First-principles data

TiCu6Zn (C2/m)
functional: r2SCAN
states at the Fermi level: 0.34 per eV per atom

ScHfPtZn (F-43m)
functional: r2SCAN
states at the Fermi level: 0.83 per eV per atom